crystal	symmetry	system	method	remark	result
yttrium aluminum garnet (Y3Al5O12)	-	point defect Mg_Y	hybrid DFT (HSE06)	a charge may not be stable; a further charge may be stable; not checked against measurements	highest thermodynamically stable charge state 3 e
trigonal Te	P3121, trigonal	point defect As_Te	r²SCAN+rVV10 with HSE06 band edges	this method missed its lab check	highest thermodynamically stable charge state 0.00 e; minimum stable charge q_min -1 e
bixbyite In2O3	Ia-3	Mo on In's site, on the 24d site with 6 O neighbours at a mean 2.19 Å	hybrid DFT (HSE06)	a lower state may be missing; a further charge may be stable	highest thermodynamically stable charge state 3 e; minimum stable charge q_min 0.00 e
diamond cubic Si	-	point defect Ca_Si	r²SCAN with HSE06 band edges	a charge may not be stable	highest thermodynamically stable charge state 2 e; minimum stable charge q_min -2 e
substitutional defect Nb_Hf in an unsupported 1T-HfS2 sheet one monolayer thick	-	-	dielectric-dependent range-separated hybrid r²SCAN	-	q_max (stable charge states) 1 e; most negative thermodynamically stable charge -2 e
Ga substituting for Te in free-standing monolayer 2H-MoTe2	-	-	hybrid DFT (HSE06)	-	q_max (stable charge states) 0.00 e; most negative thermodynamically stable charge -1 e
zinc-blende GeSi	F-43m, cubic	point defect Ru_i	hybrid DFT (HSE06)	a lower state may be missing; a charge may not be stable; this method missed its lab check	highest thermodynamically stable charge state 1 e; minimum stable charge q_min 0.00 e
monoclinic HfO2	P21/c, monoclinic	point defect Sc_Hf	hybrid DFT (HSE06)	a charge may not be stable; not checked against measurements	highest thermodynamically stable charge state 2 e
4H-SiC	-	point defect Ir_C, lattice site of multiplicity 2 and Wyckoff letter a, bonded to 4 Si, bond lengths averaging 1.89 Å	hybrid DFT (HSE06)	-	highest thermodynamically stable charge state 1 e; minimum stable charge q_min -1 e
HfZrO4	P-1, triclinic	point defect Ge_Zr, atomically ordered alloy	DD-RSH-CAM	the carriers may be the host's own; a charge may not be stable	highest thermodynamically stable charge state 2 e
In4AsP3	P-43m, cubic	point defect C_P, atomically ordered alloy	hybrid DFT (HSE06)	not checked against measurements	highest thermodynamically stable charge state 0.00 e; minimum stable charge q_min -1 e
InAl7N8	Cm, monoclinic	point defect Cl_i, atomically ordered alloy	DD-RSH-CAM	a lower state may be missing; this method missed its lab check	highest thermodynamically stable charge state 1 e; minimum stable charge q_min -1 e
MgAl2O4 spinel	Fd-3m	interstitial Cl	r²SCAN with HSE06 band edges	a lower state may be missing; a charge may not be stable; a further charge may be stable; the carriers may be the host's own	highest thermodynamically stable charge state 3 e
AlSb	F-43m	C on Al's site	hybrid DFT (HSE06)	this method missed its lab check	highest thermodynamically stable charge state 1 e; minimum stable charge q_min -1 e
alpha-quartz GeO2	P3121, trigonal	point defect Cr_Ge	r²SCAN with HSE06 band edges	this method missed its lab check	highest thermodynamically stable charge state 2 e; minimum stable charge q_min -1 e
α-GeSe	Pnma, orthorhombic	point defect H_i	hybrid DFT (HSE06)	-	highest thermodynamically stable charge state 1 e; minimum stable charge q_min -1 e
Pb2ZrTiO6	R3m, rhombohedral	point defect Al_Pb, lattice site of multiplicity 3 and Wyckoff letter a, bonded to 9 O, bond lengths averaging 2.77 Å	r²SCAN with HSE06 band edges	a further charge may be stable; this method missed its lab check	highest thermodynamically stable charge state 1 e; minimum stable charge q_min 0.00 e
ferroelectric orthorhombic ZrO2	-	point defect Pt_Zr	DD-RSH-CAM	the carriers may be the host's own; a charge may not be stable	highest thermodynamically stable charge state 2 e
extra N atom at an interstitial site inside free-standing monolayer MoSi2N4	-	-	hybrid DFT (HSE06)	-	q_max (stable charge states) 1 e; most negative thermodynamically stable charge -1 e
CuAu-ordered GaAlAs2	P-4m2	P on Al's site, an ordered alloy	r²SCAN with HSE06 band edges	-	highest thermodynamically stable charge state 2 e
rutile SnO2	-	point defect F_i	DD-RSH-CAM	a lower state may be missing; the guest may have taken a host atom's site; a further charge may be stable; this method missed its lab check	highest thermodynamically stable charge state 1 e
2H-WS2	P63/mmc, hexagonal	point defect Na_i	DD-RSH-CAM	a lower state may be missing; this method missed its lab check	highest thermodynamically stable charge state 1 e; minimum stable charge q_min 0.00 e
α-Ga2O3	R-3c	Zr on Ga's site	hybrid DFT (HSE06)	this method missed its lab check	highest thermodynamically stable charge state 1 e; minimum stable charge q_min 0.00 e
bixbyite Sc2O3	-	point defect As_i	DD-RSH-CAM	a lower state may be missing; a further charge may be stable; this method missed its lab check	highest thermodynamically stable charge state 5 e